Simulation summary

Within binary-encounter-Bethe (BEB) theory on G0W0 levels//ωB97X-D3(BJ), gaseous CHClI2 (name: chlorodiiodomethane) (remark: not checked against measurements) is found to have an electron ionization (EI) cross-section peak energy of 59 eV.
AlH3(N(CH3)3) adsorbed on Al/Ni-terminated NiAl(110) precovered with 1.2 iPr-dad per nm² (1.64 nm² cell, iPr-dad: 1,4-diisopropyl-1,4-diazabutadiene) was studied in r²SCAN+rVV10//rev-vdW-DF2 (remark: the same calculation in rev-vdW-DF2 missed its lab check on clean surfaces), where its adsorption energy ΔE_ads (exothermic negative) equals -2.25 eV.
Within PBEsol at r²SCAN's lattice, the Li_Al–Si_Al complex in wurtzite aluminium nitride [P6_3mc] (charge -1, C1 symmetry) is found to have a smallest bond length r(Si–N) at the defect centre of 1.712 Å.
Within r²SCAN on rescaled PBEsol geometries, a free-standing 1.19 nm thick (0001) film of Co [P63/mmc] (6 atomic layers, with 9.6 N atoms/nm² adsorbed in an ordered layer on the top face, 300 K, current along [1-100]) (remark: not checked against measurements) is found to have a ballistic electrical conductance per unit width with a rigid -0.2 eV shift of the Fermi level of 13.1 G₀/nm, a ballistic electrical conductance per unit width with a rigid -0.1 eV shift of the Fermi level of 13.6 G₀/nm, a ballistic electrical conductance per unit width with a rigid +0.1 eV shift of the Fermi level of 14.2 G₀/nm and a ballistic electrical conductance per unit width with a rigid +0.2 eV shift of the Fermi level of 15.1 G₀/nm.